formula  space group  case  method  remark  result  experiment
titanium monosilicide  Cmmm  (010) surface, 12.5 Å thin film  PBE  -  average nearest-neighbor distance 2.633 Å; z_max − z_min of the slab's atomic positions 10.64 Å; smallest interatomic separation 2.632 Å  -
ScTlS2  P63/mmc  (11-20) surface, 3.8 Å film  PBE  -  electron affinity (EA) 3.19 eV  -
hexagonal-diamond Ge  P63/mmc  (11-20) surface, 8.0 Å film, hydrogen-capped  rSCAN  -  ionization energy 4.88 eV  -
wurtzite magnesium telluride  -  neutral Hᵢ center, 36-atom supercell, Te-rich conditions  revTPSS  doubtful: it includes the strain energy of another functional's geometry  energy of formation 2.06 eV  -
Li4Se3S  P3m1  -  r²SCAN  -  E_f -1.04 eV atom⁻¹  -
h-magnesium monoxide  -  (11-20) surface, 10.5 Å thin film  HSE06@PBE  -  calculated smallest direct gap 4.632 eV  bulk MgO (Fm-3m): band gap 7.8 eV (direct)
Hf8BN3O4  R-3m  -  PBEsol  -  E_f -2.09 eV atom⁻¹  -
cadmium dichloride  P-4m2  two-dimensional crystal, 4 monolayers  PBE+D3(BJ)  -  energy of cleavage 0.19 J/m2  -
ordered InAs₀.₅Sb₀.₅  P3m1  neutral Sb_{In} center (next to 1 As and 3 Sb), relative to the pure elements, supercell of 36 atoms  PBEsol  doubtful  energy of formation 1.31 eV  -
diindium pentatelluride  Cmc2₁  two-dimensional crystal, 1-layer-thick film  LDA  -  electron affinity (EA) 4.02 eV  -
Si₇C  P-4m2  neutral Si_{C} center, 32-atom supercell, C-rich conditions  PBEsol  doubtful  energy of formation -1.75 eV  -
Ti₄CN  C2/m  (100) surface, 13.4 Å thin film  PBE  -  average nearest-neighbor distance 2.072 Å; z_max − z_min of the slab's atomic positions 11.46 Å; smallest interatomic separation 2.024 Å  -
RhPtAl₂  P4/mmm  (110) surface, 6.6 Å thin film  LDA  -  E_vac − E_F 4.92 eV  -
ordered In₀.₅Ga₀.₅N  Pmc2₁  (010) surface, 17.5 Å thin film  LDA  doubtful: it includes the strain energy of another functional's geometry  surface formation energy 1.69 J/m2  -
Si₂GeO₆  C222  -  PBE  -  calculated bandgap 4.31 eV  -
Sc₂PbSnO₆  R3  Ti_{Sc} center (site 1 of 2), on 1 of 6 sublattice sites  PBEsol  -  substitutional energy 1.49 eV  -
rock-salt columbium carbide  -  (110) surface, 11.0 Å thin film  PBE  doubtful: it includes the strain energy of another functional's geometry  surface formation energy 3.01 J/m2  NbC (Fm-3m): mean surface energy 2.35 J/m²
tin monophosphide  P-3m1  (11-20) surface, 6.2 Å thin film  PBE  doubtful  average DOS within approximately ±0.2 eV of the Fermi level 0.074 states/eV per atom  -
Hf₃S₂Se₂Te₂  -  neutral V_{Te} center in a sheet, relative to the pure elements, supercell of 27 atoms  PBEsol  -  energy of formation 2.32 eV  -
SrAlSi  P-6m2  Ga substituting for Al, 1 in 8  r²SCAN  -  unit-cell edge length a 4.242 Å; unit-cell edge length c 4.774 Å; mean dopant–neighbour distance over the 3 closest atoms 2.442 Å; lattice volume change on a per-atom basis -0.492 %  -
TiGaO₃  R3c  -  PBE  -  average DOS within approximately ±0.4 eV of the Fermi level 0.536 states/eV per atom; spin polarization near the Fermi level 93.52 %; highest spin magnetic moment among all atomic sites 0.998 μ_B  -
beta-Ge3N4  P63/m  (0001) surface, 7.7 Å film  PBEsol  -  electron affinity (EA) 5.14 eV  -
ordered Mg₀.₇₅Zn₀.₂₅O  Pm-3m  neutral Zn_{Mg} center, 32 atoms/cell  HSE06@PBE  -  calculated width of the largest electronic gap close to E_F 3.893 eV; calculated HOMO-LUMO gap 3.893 eV  -
CuAu-I-type GaSb₀.₅As₀.₅  -  -  PBE  -  ρ 5.203 g/cc; average nearest-neighbor distance 2.564 Å; average bond length from Sb to its 4 closest atoms 2.652 Å; average bond length from As to its 4 closest atoms 2.535 Å  -